## W4Cu in I4/m
PBEsol+DMFT results
largest screened d-shell local moment in the paramagnetic phase: 0.012 μ_B
instantaneous d-shell moment (maximum over sites): 0.491 μ_B
quasiparticle mass enhancement 1/Z: 1.002

## VTa₂B₄ in No. 71
PBEsol+DMFT results
largest screened d-shell local moment in the paramagnetic phase: 0.176 μ_B
instantaneous d-shell moment (maximum over sites): 1.784 μ_B
quasiparticle mass enhancement 1/Z: 1.135

## Ni₂LaMgSb₂ in No. 164, in the unit cell of MgLaNi₂As₂
PBEsol+DMFT results
largest screened d-shell local moment in the paramagnetic phase: 0.030 μ_B
instantaneous d-shell moment (maximum over sites): 0.872 μ_B
quasiparticle mass enhancement 1/Z: 1.119

## AlNb₂N in No. 166
PBEsol+DMFT results
largest screened d-shell local moment in the paramagnetic phase: 0.119 μ_B
instantaneous d-shell moment (maximum over sites): 1.693 μ_B
quasiparticle mass enhancement 1/Z: 1.115

## LaNiPdAs2 in I-4m2, +1.5% biaxial strain in the (110) plane
PBEsol+DMFT results
largest screened d-shell local moment in the paramagnetic phase: 0.062 μ_B
instantaneous d-shell moment (maximum over sites): 0.974 μ_B
quasiparticle mass enhancement 1/Z: 1.190

## Ta2NbVN4 in Pmm2
PBEsol+DMFT results
largest screened d-shell local moment in the paramagnetic phase: 0.076 μ_B
instantaneous d-shell moment (maximum over sites): 1.681 μ_B
quasiparticle mass enhancement 1/Z: 1.122

## BaCoPtP2 in I-4m2
PBEsol+DMFT results
largest screened d-shell local moment in the paramagnetic phase: 0.618 μ_B
instantaneous d-shell moment (maximum over sites): 1.501 μ_B
quasiparticle mass enhancement 1/Z: 1.581

## Mn₃Mg₃Se₄Te₂ in No. 156, biaxially strained by +3% in the (0001) plane, cell otherwise fixed
PBEsol+DMFT results
remark: not the ground state
largest screened d-shell local moment in the paramagnetic phase: 4.857 μ_B
instantaneous d-shell moment (maximum over sites): 4.871 μ_B

## Sn₂Rh in No. 225, (001) in-plane biaxial strain of +1%
PBEsol+DMFT results
largest screened d-shell local moment in the paramagnetic phase: 0.000 μ_B
instantaneous d-shell moment (maximum over sites): 1.111 μ_B
quasiparticle mass enhancement 1/Z: 1.030

## Cu₂SrO₃ in No. 65
PBEsol+DMFT results
largest screened d-shell local moment in the paramagnetic phase: 0.794 μ_B
instantaneous d-shell moment (maximum over sites): 0.920 μ_B

## In₂NiZr₆ in No. 189
PBEsol+DMFT results
largest screened d-shell local moment in the paramagnetic phase: 0.038 μ_B
instantaneous d-shell moment (maximum over sites): 1.075 μ_B
quasiparticle mass enhancement 1/Z: 1.012

## Ni₃Fe in No. 139
PBEsol+DMFT results
largest screened d-shell local moment in the paramagnetic phase: 2.462 μ_B
instantaneous d-shell moment (maximum over sites): 2.709 μ_B